Computed values

the reaction RuO2* → RuO* + O* on Ru(0001) precovered with 3.9 C per nm², 1.02 nm² cell | rev-vdW-DF2 (remark: this method missed its lab check on clean surfaces' barriers; the search may have missed a lower arrangement of the layer; the clean surface was searched harder than the layer) | transition-state energy relative to that on the clean surface, both referenced to the gas phase: 0.52 eV
the reaction CH3CH2OH* → CH3CHOH* + H* on Mo(110) precovered with 5.3 Br per nm², 1.12 nm² cell | rev-vdW-DF2 (remark: this method missed its lab check on clean surfaces' barriers; the barrier may be too high, as the path starts above the reactants' lowest state; the layer rearranges into a higher form than its reference, and a lower one may exist) | transition-state energy relative to that on the clean surface, both referenced to the gas phase: 0.41 eV
Cl–H bond scission in adsorbed HCl on Rh(111) with a Cl precoverage of 4.0 × 10^14 cm⁻², surface cell area 1.01 nm² | r2SCAN+rVV10//rev-vdW-DF2 (remark: the same calculation in rev-vdW-DF2 missed its lab check on clean surfaces' barriers; the saddle is mainly another motion than the bond's breaking; the slab's lower magnetic state isn't used; the clean surface's value is doubtful) | transition-state energy relative to that on the clean surface, both referenced to the gas phase: 0.02 eV